r2SCAN predicts that gadolinium yttrium sulfide (GdY₃S₆) [P2₁/m, no. 11] has a hole effective mass m_h* at 2° to the [10−1] axis of 0.36 m₀, a hole effective mass along the b axis of 1.6 m₀ and a hole effective mass m_h* at 3° to the [101] axis of 2.1 m₀.